Simulation summary

| compound | space group | method | ΔE_mix vs. P4/mmm BaYSe2H and P4/mmm BaYTe2H [meV atom⁻¹] |
|---|---|---|---|
| BaYTeSeH | Pmmm | HSE06 | 24.46 |